Calculated properties

rhombohedral MnPd3O8 (space group R-3m) | r²SCAN | electron mass (in the ab plane): 1.7 m_e | electron mass (along c): 1.2 m_e
orthorhombic NbVNi (space group Imma) | r²SCAN | states at the Fermi level: 1.10 per eV per atom
trigonal KNaPtF6 (space group P312) | r²SCAN | quadrupole coupling size (Na): 1.87 MHz | highest NQR line (Na): 0.937 MHz | field gradient Vzz (F): 21.2 ×10²¹ V/m² | field gradient's asymmetry (F): 0.08
monoclinic Sc3Zr (space group P21/m) | r²SCAN | net magnetic moment: 0.41 μB/atom
cubic GeV4S8 (space group F-43m) | r²SCAN | mean Bader charge (Ge): 1.36 e | mean Bader charge (V): 1.48 e | mean Bader charge (S): -0.91 e
trigonal Sr3NiTc2O9 (space group P-3m1) | HSE06 | theoretical band gap: 1.16 eV
monoclinic Cs2HgZn2Se4 (space group C2/m) | r²SCAN+SOC | valence spin splitting: 0.00 meV | valence spin splitting coefficient α: 0.00 eV Å | conduction spin splitting: 0.00 meV | conduction spin splitting coefficient α: 0.00 eV Å
ScHfPd4 (space group C2/m) | r²SCAN | electrons per atom (filled shells, Sc 3d): 1.7 | band centre from the Fermi level (filled shells, Sc 3d): -2.34 eV | electrons per atom (filled shells, Hf 5d): 2.8 | band centre from the Fermi level (filled shells, Hf 5d): -2.78 eV | electrons per atom (filled shells, Pd 4d): 9.3 | band centre from the Fermi level (filled shells, Pd 4d): -3.05 eV
tetragonal Y2Ni4IrGe3 (space group P-4m2) | r²SCAN | states at Fermi level with spin-orbit coupling: 0.80 per eV per atom
LaYBi (space group Cmcm) | r²SCAN+rVV10 | states at Fermi level with spin-orbit coupling: 0.56 per eV per atom
tetragonal CaIrPtSi2 (space group I-4m2), Ir-193 Mossbauer data | r²SCAN | isomer shift against Ir metal (Ir): -0.32 mm/s
tetragonal Ca2FeIr3Si4 (space group P-4m2) | r²SCAN | largest spin moment within a sphere: 2.07 μB
orthorhombic Ca3Cu4Ge4 (space group Immm) | r²SCAN | electrons per atom (filled shells, Cu 3d): 9.7 | band centre from the Fermi level (filled shells, Cu 3d): -3.29 eV | electrons per atom (filled shells, Ge 4s): 1.6 | band centre from the Fermi level (filled shells, Ge 4s): -8.65 eV | electrons per atom (filled shells, Ge 4p): 3.7 | band centre from the Fermi level (filled shells, Ge 4p): -2.61 eV
La2Pt3AgZn4 (space group P-4m2) | r²SCAN | interband ε2 (3 eV): 10 | interband ε2 (5 eV): 5.3
rhombohedral Zr2Pt3Au3 (space group R32) | r²SCAN | interband ε2 (0.5 eV): 43 | interband ε2 (0.75 eV): 42 | interband ε2 (1 eV): 25 | interband ε2 (1.25 eV): 21 | interband ε2 (1.5 eV): 19 | interband ε2 (2 eV): 23
monoclinic SrSnV2O8 (space group C2/c) | r²SCAN | field gradient Vzz (Sr): -6.25 ×10²¹ V/m² | field gradient's asymmetry (Sr): 0.32 | quadrupole coupling size (Sr): 46.1 MHz | highest NQR line (Sr): 7.62 MHz | field gradient Vzz (Sn): 3.30 ×10²¹ V/m² | field gradient's asymmetry (Sn): 0.64
trigonal SrMgRu2O8 (space group P-3m1) | r²SCAN | largest spin moment within a sphere: 0.78 μB
cubic K2NiBr6 (space group Fm-3m) | r²SCAN+U+rVV10 | states at the Fermi level: 0.50 per eV per atom
triclinic Nb9Te8 (space group P1) | r²SCAN | states at the Fermi level: 0.50 per eV per atom
triclinic Ag3V4O12 (space group P1) | r²SCAN | volume: 12.8 Å³/atom
Ruddlesden–Popper NaNdTiO4 (space group P4/nmm) | HSE06 (remark: 4f levels left out) | theoretical least direct gap: 4.34 eV
Nb2Fe3Ir (space group R-3m) | r²SCAN | log moment slope with log volume: 1.26 | hydrostatic bulk modulus: 194 GPa
2H-niobium disulfide (space group P63/mmc) | r²SCAN+rVV10 | colour CIELAB (L*): 63 | colour CIELAB (a*): 11 | colour CIELAB (b*): 22 | colour CIELAB (C*): 24
BaFe(CO3)2 (space group P-1) | r²SCAN+U | bulk over shear modulus: 3.01 | longitudinal sound speed: 5.09 km/s | transverse sound speed: 2.44 km/s | mean sound speed: 2.75 km/s | Debye temperature: 351 K | minimum lattice thermal conductivity: 1.0 W/(m K)